At the r2SCAN+rVV10 level, trigonal CsLiTcI6 [P312] shows a mean Cs Bader volume of 40.5 Å^3, a mean Li Bader volume of 3.9 Å^3, a mean Tc Bader volume of 16.0 Å^3 and a mean I Bader volume of 48.5 Å^3.
At the r2SCAN+rVV10 level, triclinic C15H13N3O2S [P-1] shows a mean C Bader volume of 10.5 Å^3, a mean H Bader volume of 6.5 Å^3, a mean O Bader volume of 19.0 Å^3, a mean N Bader volume of 14.2 Å^3 and a mean S Bader volume of 6.2 Å^3.
At the r²SCAN level, hexagonal Au2Zn [P63/mmc] shows a mean Au Bader volume of 19.0 Å^3 and a mean Zn Bader volume of 11.2 Å^3.